{"formula": "tetragonal HfO2", "xc": "PBE+D3(BJ)", "relative energy E_rel (reference: P21/c structure) [meV atom⁻¹]": 44.95}